First-principles data

compound  symmetry  method  remark  ω_max(Γ) [cm⁻¹]
In2PAs  R-3m  GFN1-xTB (tight binding)  without LO-TO splitting  284